DFT results

ReTe2Cl12 (space group P-1, no. 2); r2SCAN+rVV10; Curie Weiss temperature: -51 K